DFT results

HfZrPtSe₆ (P3m1), +1% biaxial strain in the (0001) plane, other dimensions held / r2SCAN+rVV10 (remark: without LO-TO splitting) / top zone-centre optical mode: 261 cm-1
Cu₂PbS₂Se (Imm2) / DFT (PBEsol) (remark: without LO-TO splitting) / top zone-centre optical mode: 298 cm-1
MgYPdAg (F4̄3m) / DFT (PBEsol) (remark: without LO-TO splitting) / top zone-centre optical mode: 222 cm-1
Zr₄PtCu (Cmmm) / MACE-MPA-0 (machine-learned potential) (remark: without LO-TO splitting) / top zone-centre optical mode: 207 cm-1
Ag₂Zn (I4/mmm) / hybrid DFT (HSE06) (remark: without LO-TO splitting) / top zone-centre optical mode: 158 cm-1
Rb₂PbCd₂S₄ (C2/m) / DFT (r2SCAN) (remark: without LO-TO splitting) / top zone-centre optical mode: 294 cm-1
Bi₂TeO₆ (Ccce) / DFT (PBEsol) (remark: without LO-TO splitting) / top zone-centre optical mode: 734 cm-1
NbMn₄Cd (F4̄3m) / hybrid DFT (HSE06) (remark: without LO-TO splitting) / top zone-centre optical mode: 382 cm-1